r²SCAN+D3(BJ) gives a freestanding sheet of 4H-CdBr₂ (4 ML) a CBM depth below vacuum of 3.97 eV.
r2SCAN predicts that the (11-20) surface plane of trigonal InMnGaF₆ [No. 149] (10.9 Å thick layer) has a CBM depth below vacuum of 2.78 eV.
PBEsol predicts that the (100) surface plane of orthorhombic ordered PbSe₀.₇₅Te₀.₂₅ [No. 44] (6.2 Å thick layer) has a CBM depth below vacuum of 3.39 eV.
PBEsol+D3(BJ)+U+SOC predicts that the (11-20) surface of NaGdSe2 [R-3m] (4.1 Å film) has a CBM depth below vacuum of 2.90 eV.
PBEsol+D3(BJ) predicts that the (100) surface plane of orthorhombic Ga₂BN₂P [No. 44] (4.8 Å thick layer) has a CBM depth below vacuum of 4.56 eV.
HSE06 predicts that a slab model of the (11-20) surface of FrZnBi (approximately 9 Å thick, with As on the outermost Bi sites) has a CBM depth below vacuum of 2.23 eV.
HSE06 predicts that the (010) surface plane of monoclinic Ca₅MnP₄ [No. 8] (8.1 Å thick layer) (remark: not the ground state) has a CBM depth below vacuum of 2.82 eV.
r2SCAN predicts that a freestanding sheet of monoclinic AuTlBr₄ [No. 12] (3 ML) has a CBM depth below vacuum of 5.92 eV.
r²SCAN+rVV10 predicts that the (010) surface plane of alpha-LiN₃ (6.6 Å thick layer) has a CBM depth below vacuum of 1.69 eV.
PBEsol gives the (11-20) surface plane of rhombohedral RbHS [No. 160] (10.3 Å thick layer) (remark: doubtful: this method may have relaxed the cell to another structure than the given one) a CBM depth below vacuum of 1.54 eV.
sX-LDA predicts that the (100) surface plane of orthorhombic InGaBSb₃ [No. 44] (4.1 Å thick layer) (remark: doubtful: this k-mesh is coarse for a metal) has a CBM depth below vacuum of 4.16 eV.
LDA gives the (100) surface of In4AlP5 [I-4m2] (8.2 Å film) a CBM depth below vacuum of 4.12 eV.
HSE06+D3 predicts that a freestanding sheet of monoclinic Sb₂SeTe₂ [No. 12] (2 ML) has a CBM depth below vacuum of 4.37 eV.
r²SCAN+rVV10 predicts that the (110) surface of In2PAs [Pca21] (10.3 Å film) has a CBM depth below vacuum of 4.46 eV.
r2SCAN predicts that the (11-20) surface plane of trigonal Ca₂SF₂ [No. 164] (9.7 Å thick layer) has a CBM depth below vacuum of 1.22 eV.
r2SCAN gives the (100) surface plane of monoclinic GaAl₂N₃ [No. 12] (18.5 Å thick layer) a CBM depth below vacuum of 2.38 eV.
HSE06 predicts that the (010) surface plane of orthorhombic Ba₂Si [No. 62] (7.9 Å thick layer) (remark: doubtful) has a CBM depth below vacuum of 2.05 eV.
LDA gives the (11-20) surface plane of rhombohedral KLi₂AsBr₆ [No. 148] (13.4 Å thick layer) a CBM depth below vacuum of 4.26 eV.
r²SCAN+rVV10 gives the (100) surface of SrMgSi [Pnma] (15.5 Å film) a CBM depth below vacuum of 4.21 eV.
PBEsol gives the (010) surface plane of orthorhombic Cd₂ZnS₃ [No. 31] (12.1 Å thick layer) a CBM depth below vacuum of 4.28 eV.
r2SCAN predicts that the (010) surface plane of orthorhombic Rb₂PdO₂ [No. 36] (5.6 Å thick layer) has a CBM depth below vacuum of 0.39 eV.
rMS-RPBEl predicts that a (001) film of YScSb2 (about 8 Å thick ({110} on the underlying cubic axes), with P for the outermost Sb) has a CBM depth below vacuum of 3.19 eV.
HSE06+D3 predicts that a freestanding sheet of monoclinic SnPtSSe₃ [No. 8] (2 ML) (remark: doubtful) has a CBM depth below vacuum of 4.83 eV.
LDA gives the (010) surface plane of monoclinic Mg₂TaN₃ [No. 12] (13.9 Å thick layer) a CBM depth below vacuum of 4.37 eV.